First-principles data

Compound	Space group	System	Method	Result
2H-CrSe$_{2}$	-	+1% biaxial strain in the (0001) plane	rev-vdW-DF2	cell parameter a 3.227 Å; unit-cell parameter c 12.68 Å
CuPt-ordered Ga$_{2}$PAs	-	-	PBEsol	cell parameter a 3.923 Å; unit-cell parameter c 19.23 Å
SrSe	I4/mmm	under +3% of biaxial strain in the (001) plane	PBEsol	cell parameter a 4.512 Å; unit-cell parameter c 6.156 Å
half-Heusler ScNiSb	No. 216	Si incorporated on the Sb sublattice, site fraction 1/8	PBE	cell parameter a 6.081 Å; mean dopant–neighbour distance over the 4 closest atoms 2.553 Å; change in average atomic volume -1.703 %